DFT results

Crystal	System	Functional	Remark	Result
clean Ru(0001)	reaction Si(OH)(OtBu)3 → Si(OH)(OtBu)2* + OtBu* (Si(OH)(OtBu)3 = tris(tert-butoxy)(hydroxy)silane) at a full inhibitor layer of aniline (bound by aniline → C6H6N* + ½ H2; 1.9 per nm²), cell footprint 1.57 nm², gas pressure set to 10 Pa	transition-state theory on rev-vdW-DF2//r2SCAN+rVV10	not checked against measurements; from a constrained structure, not a true saddle; the final products' energy is unknown; the inhibitors move aside, over an unknown barrier; with estimated vibrations	log10 of the net rate per site in s⁻¹ at 150 °C, ignoring competing reactions -33.4; log10 of the net rate per site in s⁻¹ at 250 °C, ignoring competing reactions -27.7; log10 of the net rate per site in s⁻¹ at 350 °C, ignoring competing reactions -23.9
amorphous WO3 with 4.1 × 10¹⁴ OH/cm² (model of W native oxide)	reaction Ru(EtCp)(dmpd) → C14H19Ru* + H* (by C-H scission; Ru(EtCp)(dmpd) = (2,4-dimethylpentadienyl)(ethylcyclopentadienyl)ruthenium), cell footprint 1.46 nm², gas pressure set to 10 Pa	transition-state theory on HSE06-D3(BJ)//r2SCAN+rVV10	r2SCAN+rVV10 missed its lab check on sticking probabilities; a by-product's leaving isn't counted; an upper limit; from a constrained structure, not a true saddle; its electronic state is in doubt; one patch of a glass that a learned potential made; the product can fall back, so it assumes a further step that takes 1 s; with estimated vibrations	log10 of the net rate per site in s⁻¹ at 150 °C, ignoring competing reactions -19.0; log10 of the net rate per site in s⁻¹ at 250 °C, ignoring competing reactions -15.7; log10 of the net rate per site in s⁻¹ at 350 °C, ignoring competing reactions -13.8; log10 of the net rate per site in s⁻¹ at 450 °C, ignoring competing reactions -13.8
clean Cu(110)	reaction MoO2Cl2 → MoO2Cl* + Cl* at a full inhibitor layer of (dimethylamino)trimethylsilane (bound by SiMe3(NMe2) → SiC5H14N* + ½ H2; 1.9 per nm²), cell footprint 1.08 nm², gas pressure set to 10 Pa	transition-state theory on rev-vdW-DF2//r2SCAN+rVV10	not checked against measurements; from a constrained structure, not a true saddle; the product can fall back, so it assumes a further step that takes 1 s; the top may be a constrained point on the way into the layer; with estimated vibrations	log10 of the net rate per site in s⁻¹ at 250 °C, ignoring competing reactions -2.6; log10 of the net rate per site in s⁻¹ at 400 °C, ignoring competing reactions -3.2; log10 of the net rate per site in s⁻¹ at 550 °C, ignoring competing reactions -5.0
clean Mo(110)	reaction MoF6 → MoF4* + F* + F* at a full inhibitor layer of pyridine (bound by pyridine → C5H4N* + ½ H2; 4.6 per nm²), cell footprint 1.54 nm², gas pressure set to 10 Pa	transition-state theory on r2SCAN+rVV10	not checked against measurements; each molecule is taken to wait as the bound ion; from a constrained structure, not a true saddle; the adsorbed precursor is ionized, so this holds only at about one per cell; the inhibitors move aside, over an unknown barrier; the product can fall back, so it assumes a further step that takes 1 s; the top may be a constrained point on the way into the layer; with estimated vibrations	log10 of the net rate per site in s⁻¹ at 250 °C, ignoring competing reactions 1.8; log10 of the net rate per site in s⁻¹ at 400 °C, ignoring competing reactions 1.2; log10 of the net rate per site in s⁻¹ at 550 °C, ignoring competing reactions 0.8